Task: estimate the r²SCAN result for an In atom (bonded to 6 O; 3.88 Å from the defect) at an O vacancy (charge +2; the missing O was bonded to 1 In, 1 Ga and 1 Zn; nearest metals In at 2.6 Å, Zn at 2.7 Å, Zn at 2.8 Å, Ga at 2.9 Å and In at 3.1 Å) in InGaZnO4 (amorphous, quench rate = 270 K/ps) (remark: such values missed their lab check, which had only other elements; a learned potential made the glass; includes a lasting rearrangement of the glass).
Answer: ¹¹⁵In nuclear quadrupole coupling constant (C_Q) 245 MHz and quadrupole asymmetry parameter η 0.39

Task: estimate the harmonic transition-state theory on rev-vdW-DF2 result for the elementary step SiHN(CH3)2* + * → SiN(CH3)2* + H* on TaSi2(10-12) with Si termination (remark: this method missed its lab check on barriers).
Answer: log10 of the forward rate coefficient in s⁻¹ at 200 °C 12.7, log10 of the forward rate coefficient in s⁻¹ at 300 °C 13.0, log10 of the forward rate coefficient in s⁻¹ at 400 °C 13.1 and base-10 logarithm of the per-site reverse rate constant in s⁻¹ at 300 °C and unit coverages 10.7